DD-r2SCAN predicts that S on O's site next to Sn on Hf's site in monoclinic HfO2 (space group P21/c) (in its lowest form at each charge) (remark: not checked against measurements) has a lowest principal value of the elastic dipole (positive if it expands the crystal) (charge -2, Fermi level at the valence band top) of 14.1 eV, a middle principal value of the elastic dipole (positive if it expands the crystal) (charge -2, Fermi level at the valence band top) of 28.5 eV and a highest principal value of the elastic dipole (positive if it expands the crystal) (charge -2, Fermi level at the valence band top) of 42.1 eV.
DD-r2SCAN predicts that a B_Si-Al_Si pair in β-SiC (most favourable atomic arrangement for each defect charge) (remark: the pair may not be bound; not checked against measurements) has a lowest principal value of the elastic dipole (positive if it expands the crystal) (charge -2, Fermi level at the valence band top) of -3.3 eV, a middle principal value of the elastic dipole (positive if it expands the crystal) (charge -2, Fermi level at the valence band top) of -2.7 eV and a highest principal value of the elastic dipole (positive if it expands the crystal) (charge -2, Fermi level at the valence band top) of -2.1 eV.
r2SCAN gives a Va_Al-Sc_Al pair in wurtzite AlN (most favourable atomic arrangement for each defect charge) (remark: not checked against measurements) a lowest principal value of the elastic dipole (positive if it expands the crystal) (charge -2, Fermi level at the valence band top) of -6.3 eV, a middle principal value of the elastic dipole (positive if it expands the crystal) (charge -2, Fermi level at the valence band top) of 25.6 eV and a highest principal value of the elastic dipole (positive if it expands the crystal) (charge -2, Fermi level at the valence band top) of 27.3 eV.
DD-r2SCAN predicts that a Ta_Zr-La_Zr pair in monoclinic ZrO2 (space group #14) (most favourable atomic arrangement for each defect charge) (remark: not checked against measurements) has a lowest principal value of the elastic dipole (positive if it expands the crystal) (charge 0) of 6.2 eV, a middle principal value of the elastic dipole (positive if it expands the crystal) (charge 0) of 13.6 eV and a highest principal value of the elastic dipole (positive if it expands the crystal) (charge 0) of 17.0 eV.
HSE06 gives a Va_O-Cl_O pair in theta-Al2O3 (space group #12) (at the lowest point of the migration energy curve) (remark: a rival form or path lies close; not checked against measurements) a lowest principal value of the elastic dipole (positive if it expands the crystal) (charge +1, Fermi level at the valence band top) of 4.3 eV, a middle principal value of the elastic dipole (positive if it expands the crystal) (charge +1, Fermi level at the valence band top) of 6.6 eV and a highest principal value of the elastic dipole (positive if it expands the crystal) (charge +1, Fermi level at the valence band top) of 15.4 eV.
DD-r2SCAN predicts that a Sn_Ga-Fe_Ga pair in wurtzite GaN (most favourable atomic arrangement for each defect charge) (remark: not checked against measurements) has a lowest principal value of the elastic dipole (positive if it expands the crystal) (charge +1, Fermi level at the valence band top) of 7.4 eV, a middle principal value of the elastic dipole (positive if it expands the crystal) (charge +1, Fermi level at the valence band top) of 11.4 eV and a highest principal value of the elastic dipole (positive if it expands the crystal) (charge +1, Fermi level at the valence band top) of 11.5 eV.